| Crystal | Space group | Case | Method | Remark | Density of states within about 0.4 eV of the Fermi level [states/eV per atom] |
|---|---|---|---|---|---|
| triclinic C12H8Br2AuN4 | P-1 | 2.5 GPa | HSE06+D3(BJ) | doubtful: the average over energy may be far from the value at the Fermi level itself, and can even change the other way | 0.103 |